Calculated properties

r²SCAN predicts that La₂GeSi₂ (space group #12) has an average volume per atom of 24 Å³ per atom.
r²SCAN+rVV10 gives KLiHg₂Cl₆ (space group #148) a m* of holes parallel to the (001) plane of 2.9 m_0.
r²SCAN+rVV10 gives Ag₈GeTe₆ (space group #1) an occupied Te 5s band center relative to the valence band maximum of -11.30 eV, a 5p orbital population per Te atom (occupied states) of 4.6 and an occupied Te 5p band center relative to the valence band maximum of -2.83 eV.
r²SCAN+U+rVV10 gives Na₂CuHgCl₆ (space group #1) a 3d orbital population per Cu atom (occupied states) of 9.3, an occupied Cu 3d band center relative to the valence band maximum of -3.29 eV, a 5d orbital population per Hg atom (occupied states) of 9.9, an occupied Hg 5d band center relative to the valence band maximum of -5.54 eV, a 3p orbital population per Cl atom (occupied states) of 5.6 and an occupied Cl 3p band center relative to the valence band maximum of -1.76 eV.
r²SCAN gives Eu₂Cu₅Al₅ (space group #47) a 5d orbital population per Eu atom (occupied states) of 2.1, an occupied Eu 5d band center relative to the Fermi level of -2.58 eV, a 4f orbital population per Eu atom (occupied states) of 6.7, an occupied Eu 4f band center relative to the Fermi level of -0.34 eV, a 3d orbital population per Cu atom (occupied states) of 9.7 and an occupied Cu 3d band center relative to the Fermi level of -3.35 eV.
r²SCAN+rVV10 predicts that LiClF (space group #2) has an average volume of lithium atoms by Bader partitioning of 3.2 Å3, an average volume of chlorine atoms by Bader partitioning of 28.6 Å3 and an average volume of fluorine atoms by Bader partitioning of 16.5 Å3.
r²SCAN gives YIr2In7 (space group I4/mmm) an EFG Vzz (Y) of 0.66 ×10²¹ V/m² and an EFG asymmetry parameter η at the Y site of 0.00.
r²SCAN+U shifted to the HSE06 gap gives Sr2GaWO6 (space group P21/c) a calculated absorption threshold measured from the band-gap energy of 0.34 eV, a photon energy at which the direct absorption coefficient reaches 10 μm⁻¹ of 1.91 eV, a direct contribution to the absorption coefficient at 589 nm of 6.5 per μm and a η_max of an ideal 0.5 μm thick solar cell (direct transitions only) of 12.0 %.
r²SCAN gives V4Ge2CN (space group P-3m1) a width of the hyperbolic region of 0.00 eV and an average interband dielectric loss factor ε″ over the 800–2500 nm band of 47.
r²SCAN predicts that KFe₂S₃ (space group #63) has a shear modulus of 11.3 GPa, a modulus of elasticity in tension of 28.7 GPa, a Poisson's ratio of 0.27, a mass per unit volume of 2.97 g cm⁻³, a bulk modulus of 18.7 GPa and an elastic anisotropy index Aᵁ of 1.8. Experimentally, KFe2S3 (Cmcm) has a density of 3.04 g/cm³ (rasvumite, from X-ray cell).
r²SCAN+rVV10 gives C₉H₈AgN₅O₃S₂ (space group #4) a CB effective mass me* at 2° from the a* direction of 8.7 m_0, a conduction-band effective mass at 2° from the c axis of 27 m_0 and a b-axis electron effective mass of 37 m_0.
r²SCAN gives ScCo₆Ga₆ (space group #71) an EFG Vzz (Sc) of -1.10 ×10²¹ V/m², an EFG asymmetry parameter η at the Sc site of 0.32, an absolute value of eQV_zz/h at the scandium nucleus of 5.85 MHz and a highest-frequency Sc NQR line of 1.24 MHz.
r²SCAN predicts that Al2Ti5N3 (space group R-3m) has a mean Bader effective charge QB of Al of -0.84 e, a mean Bader effective charge QB of Ti of 1.45 e and a mean Bader effective charge QB of N of -1.86 e.
r²SCAN gives Pd₃PtCu₄ (space group #123) a mean Bader effective charge QB of Pd of -0.25 e, a mean Bader effective charge QB of Pt of -0.42 e and a mean Bader effective charge QB of Cu of 0.30 e.
r²SCAN+rVV10 gives Ag₃PdCl₈ (space group #166) a plasma energy of 0.83 eV, a root-mean-square Fermi velocity of 0.97 ×10⁵ m/s, a ρλ of 77.2 ×10⁻¹⁶ Ω m², a minimum plasma frequency of 0.56 eV, an ωp,max of 0.93 eV and a ρ × λ (best axis) of 61.1 ×10⁻¹⁶ Ω m².
r²SCAN gives Sc₂Pt₄AlSn (space group #38) a D(EF) of 0.31 per eV per atom.
r²SCAN gives VFe₄Al₃ (space group #123) a shear modulus of 111 GPa, a modulus of elasticity in tension of 260 GPa, a Poisson's ratio of 0.17, a mass per unit volume of 6.18 g cm⁻³, a bulk modulus of 130 GPa and an elastic anisotropy index Aᵁ of 0.32.
r²SCAN gives Au₄In₃Si (space group #25) a D(EF) of 0.28 per eV per atom.
r²SCAN predicts that Mn₂C (space group #162) has a small-sphere absorption in water over the 400–700 nm range of 15 μm²/μm³ and a small-sphere absorption in water over the 700–1350 nm range of 5.8 μm²/μm³.
HSE predicts that RbEuW2O8 (space group C2/c) has a calculated bandgap of 3.3 eV.
r²SCAN gives Ba₅Ga₂Al₃Pb (space group #187) an average volume per atom of 32 Å³ per atom.
r²SCAN+rVV10 gives AgBi (space group P63/mmc) a plasma energy of 7.58 eV, a root-mean-square Fermi velocity of 11.4 ×10⁵ m/s, a ρλ of 10.2 ×10⁻¹⁶ Ω m², a minimum plasma frequency of 7.50 eV, an ωp,max of 7.76 eV and a ρ × λ (best axis) of 9.82 ×10⁻¹⁶ Ω m².
r²SCAN gives Nb4GeC2Sb (space group P-6m2) an imaginary dielectric function ε2 (interband only) at 3 eV of 16 and an imaginary dielectric function ε2 (interband only) at 5 eV of 11.
r²SCAN gives Ba₂Pd₆GaP (space group #166) a reflectance at a wavelength of 450 nm of 51 %, a reflectance at a wavelength of 550 nm of 48 %, a reflectance at a wavelength of 633 nm of 48 % and a reflectance at a wavelength of 650 nm of 48 %.